Ru substituting for Al at the (112)[1-10] symmetric tilt grain boundary in θ-CuAl2, one solute atom per 0.83 nm² | r²SCAN (remark: not checked against measurements; a lower, rearranged form isn't counted; the fracture surfaces are metastable) | free-surface segregation energy from a substitutional site in bulk CuAl2 (negative if bound) (solute left where the cleavage finds it): 0.12 eV
(101) face of α-cristobalite (SiO₂) bearing 4.9 single silanols (≡Si–OH) per square nanometre, reaction O-SiH(NMe2)2* + Me2NNH2 → O-SiH(NMe2)(NHNMe2)* + HNMe2 (co-reactant's ligand exchange; following O-H* + SiH(NMe2)3 → O-SiH(NMe2)2* + HNMe2; the grafted Si is bonded to one O of the surface), lateral cell size 1.63 nm² | HSE06-D3(BJ)//r2SCAN+rVV10 (remark: not checked against measurements) | adsorption energy before reaction (negative if bound): -1.07 eV | reaction energy (from the separated reactants to the separated products): 0.00 eV | reaction energy (from the separated reactants to the separated products, at the best site found): -0.21 eV | reaction energy (from the separated reactants to the adsorbed products, before desorption): -0.71 eV | desorption energy of the gaseous product: 0.71 eV
elementary step Al(N(CH₃)₂)(C5H5)* -> Al(C5H5)* + N(CH₃)₂* over Al-terminated NiAl(100) | harmonic transition-state theory on rev-vdW-DF2 (remark: this method missed its lab check on barriers; an adsorbate's ring lies on the surface, and has nearly left its metal) | log10 of the forward rate constant in s⁻¹ (200 °C): 1.9 | log10 of the forward rate constant in s⁻¹ (300 °C): 3.9 | log10 of the forward rate constant in s⁻¹ (400 °C): 5.3 | log10 of the backward rate constant in s⁻¹ (300 °C, per site at unit coverages): 4.6
fluorine-terminated m-HfO₂(1̄11) with a F surface density of 18.3 nm⁻², top Hf atom (originally bonded to 6 F; already out on the surface, 6.3 Å from its lattice site) carrying 2 NMe2 (the surface has 2 F fewer), rebuilt surface structure, A_cell = 1.31 nm² | r2SCAN+rVV10 (remark: includes a rearrangement of the surface; the surface has many rebuilt forms, and lower ones may exist; the surface is metastable, as it has a lower form) | Bader charge of the Hf atom: 2.58 e | total Bader charge of the ligands: -0.94 e | outward displacement of the Hf atom: -0.51 Å | length of the Hf atom's shortest bond to the surface: 2.14 Å | number of the Hf atom's remaining bonds to the surface: 4
Si₃H₈* → SiH₃SiHSiH₃* + H* on I-precovered, Si-terminated Mo₃Si(110) (5.9 I/nm²), lateral cell area: 1.35 nm² | harmonic transition-state theory on RPBE//rev-vdW-DF2 (remark: the layer rearranges into a higher form than its reference, and a lower one may exist) | log10 of the reaction probability per collision from the gas (300 °C, if the layer doesn't block it): -26.7
GaN(0001)–Al₂O₃ interface structure, N atom (bonded to 3 Ga at 1.83 to 1.84 Å; 2.1 Å from the defect's centre; 4.2 Å into the GaN from the interface at the Ga face (0001) of GaN) at a Ga vacancy (charge -3; 3.4 Å into the GaN from the interface at the Ga face (0001) of GaN) in a stack | r2SCAN ΔSCF on HSE06 geometries (remark: atoms' shifts narrowly missed their lab check; one small model of the interface; the glass has partly ordered; includes a wider rearrangement of the stack) | core-level N 1s binding-energy shift (relative to the mean line inside the GaN without the defect): -2.42 eV
the aqueous cleavage of the Si-N bond of Si(NH2)(OH)2-N(SiH3)2 (a cluster model of silicon nitride) by F⁻ with NH4⁺, 3 further explicit waters, etchant at 1 mol/L, its parts already together, associative path | LC-ωPBE-D3(BJ)/SMD//B3LYP-D4 (remark: this method missed its lab check) | Gibbs energy of the third intermediate relative to the separated reactants (adduct, 25 °C): 17.6 kJ/mol | Gibbs energy of the fourth transition state relative to the separated reactants (Si-N breaks, 25 °C): 38.5 kJ/mol | Gibbs energy of the product complex relative to the separated reactants (25 °C): -31.9 kJ/mol
gaseous InHEt, name: ethylhydridoindium | binary-encounter-Bethe (BEB) theory on G0W0 levels//ωB97X-D3(BJ) (remark: not checked against measurements) | electron-impact ionization rate coefficient (Maxwellian electrons, kT = 2 eV): 7.9e-16 m³/s | electron-impact ionization rate coefficient (Maxwellian electrons, kT = 3 eV): 4.3e-15 m³/s | electron-impact ionization rate coefficient (Maxwellian electrons, kT = 5 eV): 2.1e-14 m³/s | electron-impact ionization rate coefficient (Maxwellian electrons, kT = 10 eV): 9.2e-14 m³/s
amorphous In-Ga-Zn oxide (In:Ga:Zn = 10:1:1), In atom (bonded to 5 O; 3.96 Å from the defect) at an O vacancy (charge 0; the missing O was bonded to 3 In and 1 Zn; nearest metals In at 2.1 Å, In at 2.1 Å, Zn at 2.6 Å, In at 2.9 Å and Zn at 3.7 Å) | r²SCAN (remark: such values missed their lab check, which had only other elements; a learned potential made the glass) | quadrupole coupling C_Q of ¹¹⁵In: 198 MHz | field-gradient asymmetry η: 0.79
β-Si3N4(0001) with 6.0 NH2 and 6.0 NH per nm², reaction N-H* + LaCp3 → N-La(C5H5)2* + CpH (first ligand exchange), 1.50 nm² cell | transition-state theory on r2SCAN+rVV10 (remark: this method missed its lab check on barriers; the products lie above the transition state) | log10 of the rate constant of crossing the barrier in s⁻¹ (from the adsorbed state, 100 °C): -5.8 | log10 of the rate constant of crossing the barrier in s⁻¹ (from the adsorbed state, 200 °C): -1.7 | log10 of the rate constant of crossing the barrier in s⁻¹ (from the adsorbed state, 300 °C): 1.0 | log10 of the rate constant of crossing the barrier in s⁻¹ (from the adsorbed state, 400 °C): 2.9
cubic indium(III) oxide, Ti–N complex (Ti_In–N_O), charge +3, spin 1/2, on the In site with 6 O at a mean 2.19 Å, about C1 symmetry, nucleus: O with 1 N at 1.34 Å and 1 Ti at 1.98 Å, 1.34 Å from the atom with the most spin | r2SCAN on HSE06 geometries (remark: in a test radical the isotropic part was over 25% off the all-electron value) | isotropic ¹⁷O hyperfine coupling a: -41.1 MHz | axial ¹⁷O hyperfine coupling b (A∥ = a + 2b): -45.0 MHz
hexagonal ZrB₂ (zirconium diboride) (P6/mmm), Na substitutional on Zr (Na_Zr), chemical potentials bounded by the elemental phases or spontaneous vacancy formation, competing compounds not considered | PBEsol on r2SCAN geometries (remark: not checked against measurements; may not be converged with the cell's size) | solution energy (Zr-rich, Na from bulk Na): 4.60 eV | solution energy (B-rich, Na from bulk Na): 1.36 eV